We ran r2SCAN on LaScZn (P4/nmm) and found that its ε″ (interband, 3 eV) is 9.6 and its ε″ (interband, 5 eV) is 4.8.